DFT results

Mg2ZrSn in P4/nmm | r2SCAN+rVV10 | plasma energy along the a direction: 3.70 eV | ωp,b: 3.70 eV | c-axis plasma frequency: 4.65 eV | maximum directional plasma frequency ωp,max: 4.65 eV